DFT results

| formula | symmetry | system | theory | remark | result |
|---|---|---|---|---|---|
| otherwise hydrogen-covered silicon (110) surface | - | reaction SiH3CH3(g) → SiH2CH3* + H* (dissociative adsorption) at two bonded surface atoms (bare Ge and bare Ge), 1.25 nm² cell | transition-state theory on RPBE//r²SCAN+rVV10 | r2SCAN+rVV10 missed its lab check on barriers | lg(r/s⁻¹) per free surface site, gas → TS, 1 Torr, 400 °C -6.0; lg(r/s⁻¹) per free surface site, gas → TS, 1 Torr, 600 °C -4.1; lg(r/s⁻¹) per free surface site, gas → TS, 1 Torr, 800 °C -3.0; lg(r/s⁻¹) per free surface site, gas → TS, 1 Torr, 1000 °C -2.1 |
| cleavage of the TiF–OH bond in gas-phase TiF(OH) | - | - | ωB97M-V//ωB97X-D3(BJ) | not checked against measurements | BDE(0 K) 5.19 eV |
| 3C-SiC | F-43m | Sc on C's site, charge +3, Sc relaxed off the site, like an interstitial beside a vacancy, no free-carrier scattering, 1e20 defects/cm³ | PBEsol (partly with r²SCAN force constants) + T-matrix and Boltzmann transport | the same calculation in r2SCAN missed its lab check on dopants that give free carriers; the defect's scattering is probably a little low; from a small supercell, whose images affect the defect strongly | avg. phonon-defect relaxation rate 1/τ_def (f = 2 THz) 13 ns⁻¹; avg. phonon-defect relaxation rate 1/τ_def (f = 3 THz) 17 ns⁻¹; avg. phonon-defect relaxation rate 1/τ_def (f = 4 THz) 130 ns⁻¹; avg. phonon-defect relaxation rate 1/τ_def (f = 6 THz) 150 ns⁻¹; avg. phonon-defect relaxation rate 1/τ_def (f = 8 THz) 190 ns⁻¹; avg. phonon-defect relaxation rate 1/τ_def (f = 12 THz) 160 ns⁻¹ |
| bixbyite In2O3 | Ia-3 | P substituting for O (PO), net spin 1 μB at charge +4 and 0 μB at charge +3 | HISS + one-dimensional multiphonon theory with HSE06 coupling | it has rearranged away from the named sites; one charge is never the lowest (negative U); one vibration describes it poorly; from an extrapolated curve; near or past the s-wave limit, so it only shows fast capture; such values missed their lab check badly, and real capture can be far faster | σn (direct multiphonon, 300 K, q = +4) 1.8e-14 cm² |